[r²SCAN] Sn2Cu4Sr (I4/mcm): per-axis rms displacement of Sr atoms from equilibrium at 0 K = 0.045 Å, per-axis rms displacement of Cu atoms from equilibrium at 0 K = 0.049 Å, per-axis rms displacement of Sn atoms from equilibrium at 0 K = 0.038 Å
[r²SCAN+rVV10] potassium hexaiodotechnetate(IV) (P21/c): per-axis rms displacement of K atoms from equilibrium at 298 K = 0.218 Å, per-axis rms displacement of Tc atoms from equilibrium at 298 K = 0.151 Å, per-axis rms displacement of I atoms from equilibrium at 298 K = 0.181 Å
[r²SCAN + SOC] orthorhombic silver tantalate, mobile electrons: Seebeck coefficient S at T = 900 K and doping concentration 1e+18 cm⁻³ = -724 μV/K, Seebeck coefficient S at T = 900 K and doping concentration 1e+19 cm⁻³ = -526 μV/K, Seebeck coefficient S at T = 900 K and doping concentration 1e+20 cm⁻³ = -331 μV/K, Seebeck coefficient S at T = 900 K and doping concentration 1e+21 cm⁻³ = -148 μV/K
[r²SCAN] CuTbB5O10 (Ibam), at 300 kelvin: median free path ℓ of the phonons that carry heat = 16 nm, median phonon group velocity (heat-carrying modes) = 3.0 km/s, median phonon lifetime (heat-carrying modes) = 5.2 ps